| Compound | Symmetry | Method | Density of states N(E) averaged over approximately EF ± 0.4 eV [states/eV per atom] |
|---|---|---|---|
| TaHfB₄ | Pmmm | LAK | 0.217 |